DFT results

At the DFT-r2SCAN level, an O dangling bond (backed by one Si) with added F near the interface of SiO2 on Si(001) (model 2) (3.8 Å deep in a-SiO₂, measured from interface 2) (remark: one site in one model; its depth differs with its charge; the site was built around H, so may be tight; a lower structure may be missing; the passivant doesn't stay bonded at the defect; the defect moves or rebonds away from this site; not checked against measurements) shows a passivation reaction energy (negative if exothermic) exchanging atoms with F2 molecules (Fermi level at mid-gap of Si) of -2.17 eV and a passivation reaction energy (negative if exothermic) from HF, releasing 1/2 H2 (Fermi level at mid-gap of Si) of 0.65 eV. According to DFT-HSE06, a V_O+2F defect near the interface of Al₂O₃ on In₀.₅Ga₀.₅As(001) with an As-terminated surface (1.0 Å into the amorphous Al₂O₃ from interface 1, the upper (001) face of In₀.₅Ga₀.₅As terminated in arsenic, against Al₂O₃) (remark: one site in one model; includes a wider rearrangement of the stack; not checked against measurements) has a passivation reaction energy (negative if exothermic) exchanging atoms with F2 molecules (Fermi level at mid-gap of In0.5Ga0.5As) of -9.30 eV and a passivation reaction energy (negative if exothermic) from 2 HF, releasing H2 (Fermi level at mid-gap of In0.5Ga0.5As) of -3.49 eV. At the HISS level, a V_O–F pair near the amorphous Al₂O₃/β-Ga₂O₃(2̄01) heterointerface (interface 1, 6.0 Å deep in β-Ga₂O₃) (remark: one site in one model; not checked against measurements) shows a passivation reaction energy (negative if exothermic) exchanging atoms with F2 molecules (Fermi level at mid-gap of β-Ga2O3) of -4.28 eV and a passivation reaction energy (negative if exothermic) from HF, releasing 1/2 H2 (Fermi level at mid-gap of β-Ga2O3) of -1.23 eV. At the DFT-r2SCAN level, an O vacancy with added F near the interface of monoclinic HfO2(001) on amorphous SiO2 (0.6 Å into the amorphous SiO2 from interface 1) (remark: one site in one model; not checked against measurements) shows a passivation reaction energy (negative if exothermic) exchanging atoms with F2 molecules (Fermi level at mid-gap of monoclinic HfO2) of -4.33 eV and a passivation reaction energy (negative if exothermic) from HF, releasing 1/2 H2 (Fermi level at mid-gap of monoclinic HfO2) of -1.51 eV. According to HISS, the F-decorated V_N near the interface between Si₃N₄ and the polar Al₀.₂₅Ga₀.₇₅N surfaces (amorphous Si₃N₄ on Al₀.₂₅Ga₀.₇₅N(0001) (metal polarity), interface 1, 1.2 Å into the Si₃N₄) (remark: one site in one model; not checked against measurements) has a passivation reaction energy (negative if exothermic) exchanging atoms with F2 molecules (Fermi level at mid-gap of Al0.25Ga0.75N) of -4.97 eV and a passivation reaction energy (negative if exothermic) from HF, releasing 1/2 H2 (Fermi level at mid-gap of Al0.25Ga0.75N) of -1.93 eV. At the DFT-HSE06 level, an As dangling bond (backed by two Ga) with added F near the interface of Al2O3 on As-terminated GaAs(001) (0.7 Å into the GaAs from interface 1, the upper As-terminated (001) face of GaAs against Al2O3) (remark: one site in one model; the site was built around H, so may be tight; a lower structure may be missing; the passivant doesn't stay bonded at the defect; the defect moves or rebonds away from this site; not checked against measurements) shows a passivation reaction energy (negative if exothermic) exchanging atoms with F2 molecules (Fermi level at mid-gap of GaAs) of -4.63 eV and a passivation reaction energy (negative if exothermic) from HF, releasing 1/2 H2 (Fermi level at mid-gap of GaAs) of -1.73 eV. According to DFT-HSE06, V_O + F near the interface of a-HfO₂ on a-Al₂O₃ (1.9 Å deep in a-Al₂O₃, measured from interface 1) (remark: one site in one model; a lower structure may be missing; not checked against measurements) has a passivation reaction energy (negative if exothermic) exchanging atoms with F2 molecules (Fermi level at mid-gap of amorphous HfO2) of -4.83 eV and a passivation reaction energy (negative if exothermic) from HF, releasing 1/2 H2 (Fermi level at mid-gap of amorphous HfO2) of -1.92 eV. According to DFT-HSE06, a (V_O + 2F) defect near the interface of Si₄O₅N₂ with the Si(001) substrate (0.6 Å deep in a-Si₄O₅N₂, measured from interface 1) (remark: one site in one model; its depth differs with its charge; not checked against measurements) has a passivation reaction energy (negative if exothermic) exchanging atoms with F2 molecules (Fermi level at mid-gap of Si) of -9.69 eV and a passivation reaction energy (negative if exothermic) from 2 HF, releasing H2 (Fermi level at mid-gap of Si) of -3.88 eV.